Calculated properties

Q: What does optB88-vdW//r2SCAN+rVV10 give for the reaction MoCl5 → MoCl4* + Cl* at a full inhibitor layer of butanethiol (bound by BuSH → C4H9S* + ½ H2; 5.9 per nm²) on Cu (100), bare (surface cell area 1.01 nm²) (remark: not checked against measurements; an unconfirmed saddle)?
A: The apparent activation energy relative to the separated reactants is 0.73 eV and the ETS(inhibited) − ETS(uninhibited), each at its best site is 3.74 eV.

Q: What does optB88-vdW//r2SCAN+rVV10 give for the reaction LaCp3 → C15H14La* + H* (by C-H scission; LaCp3 = tris(cyclopentadienyl)lanthanum) at a full inhibitor layer of aniline (bound by aniline → C6H6N* + ½ H2; 2.7 per nm²) on W (110), bare (surface cell area 1.48 nm²) (remark: not checked against measurements; an unconfirmed saddle; the inhibitors move aside, over an unknown barrier)?
A: The apparent activation energy relative to the separated reactants is 0.25 eV, the activation energy Ea referenced to the adsorbed state is 1.59 eV and the ETS(inhibited) − ETS(uninhibited), each at its best site is 2.95 eV.

Task: estimate the r2SCAN+rVV10 result for the reaction [C6H4FN]H* + Hf(NMe2)4 → [C6H4FN]Hf(NMe2)3* + HNMe2 (Hf(NMe2)4 = tetrakis(dimethylamido)hafnium) at a full inhibitor layer of FC6H4NH2 (bound by FC6H4NH2 + OH* → C6H5NF* + H2O; 3.3 per nm²) on amorphous HfO2 with 6.7 OH per 100 Å² of surface (surface cell area 1.19 nm²) (remark: not checked against measurements; an unconfirmed saddle; one patch of a glass that a learned potential made; other bonds change too).
Answer: apparent activation energy relative to the separated reactants 0.23 eV and activation energy Ea referenced to the adsorbed state 1.09 eV

Q: What does r2SCAN+rVV10 give for the reaction O-[C3H9Si]* + SiH2I2 → O-SiH2I* + [C3H9Si]I at a full inhibitor layer of (dimethylamino)trimethylsilane (bound by SiMe3(NMe2) + H* → SiC3H9* + C2H7N; 2.8 per nm²) on amorphous SiO2 with 4.1 OH per 100 Å² of surface (surface cell area 1.45 nm²) (remark: not checked against measurements; one patch of a glass that a learned potential made; the slab has a lower form)?
A: The apparent activation energy relative to the separated reactants is 1.92 eV, the activation energy Ea referenced to the adsorbed state is 2.33 eV, the ΔE, separated reactants → adsorbed products is -0.07 eV and the overall energy change of reaction from isolated reactants to isolated products is 0.16 eV.